DFT results

Task: estimate the r2SCAN result for monoclinic Sc<sub>6</sub>P<sub>2</sub>OS<sub>3</sub> (C2/m).
Answer: DOS at E<sub>F</sub> 0.32 per eV per atom

Q: What does r2SCAN give for cubic langbeinite Rb<sub>2</sub>Cd<sub>2</sub>(SO<sub>4</sub>)<sub>3</sub>?
A: The conduction-band density-of-states effective mass is 0.52 m_e, the conduction-band effective DOS at 300 K is 9.5e+18 cm⁻³, the energy offset of the second conduction band from the first is 1.07 eV, the effective mass of holes is 26 m_e, the density of states effective mass of holes is 20 m_e and the hole effective density of states (Nv) at 300 K is 2.2e+21 cm⁻³.

Task: estimate the r2SCAN result for Cs2TiO2S (Cmcm).
Answer: nearest-neighbour Ti–O distance 1.94 Å, nearest-neighbour Ti–S distance 2.30 Å and nearest-neighbour Cs–O distance 3.17 Å

Q: What does r2SCAN+rVV10 give for monoclinic Tl<sub>3</sub>YU<sub>2</sub>Se<sub>6</sub> (C2/m)?
A: The modulus of the U atomic spin moment with SO coupling is 2.47 μ_B.

Task: estimate the r2SCAN result for tetragonal CrRu<sub>4</sub>Al<sub>3</sub> (I4/mmm).
Answer: abs(C<sub>Q</sub>) for Ru 34.1 MHz and frequency of the uppermost Ru NQR line 9.91 MHz

Q: What does r2SCAN shifted to the HSE06 gap give for monoclinic NaSO<sub>2</sub> (P2/c)?
A: The refractive index along the b axis at 589 nm is 1.64, the n(589 nm) at 30° from the a axis is 1.80 and the refractive index n for 589 nm light polarised at 59° to the c axis is 2.29.

Q: What does r2SCAN give for Ta6Mo5Sb (Immm)?
A: The ρλ along the worst axis is 22.3 ×10⁻¹⁶ Ω m².

Task: estimate the r2SCAN+rVV10 shifted to the HSE06 gap result for trigonal GaNH<sub>2</sub> (P3m1).
Answer: direct-transition absorption onset at α = 1 × 10⁴ cm⁻¹ 4.92 eV, calculated absorption onset relative to the band gap 0.02 eV, direct-transition absorption onset at α = 10 × 10⁴ cm⁻¹ 5.96 eV, α<sub>dir</sub>(589 nm) 0.00 per μm and theoretical maximum power conversion efficiency of a 0.5 μm thick solar cell from direct absorption 0.0 %

Q: What does r2SCAN give for cubic HfRhIrSn (F-43m)?
A: The average QTAIM atomic volume of Hf is 12.4 Å3, the average QTAIM atomic volume of Rh is 17.9 Å3, the average QTAIM atomic volume of Ir is 21.5 Å3 and the average QTAIM atomic volume of Sn is 16.1 Å3.

Task: estimate the r2SCAN result for tetragonal Mg<sub>2</sub>FeIr<sub>5</sub>Si<sub>2</sub> (P4/mbm).
Answer: local magnetic moment on Fe 3.41 μ_B

Q: What does r2SCAN give for tetragonal ZrZn<sub>2</sub>Ge (I4/mmm)?
A: The formation energy per atom is -0.35 eV atom⁻¹.

Q: What does r2SCAN+rVV10 give for monoclinic K<sub>2</sub>Sb<sub>4</sub>S<sub>7</sub> (C2/c)?
A: The elastic stiffness C44 is 12.6 GPa, the elastic stiffness C55 is 17.4 GPa, the elastic stiffness C66 is 9.6 GPa, the elastic stiffness C15 is -9.7 GPa, the elastic stiffness C25 is -0.2 GPa and the elastic stiffness C35 is -3.2 GPa.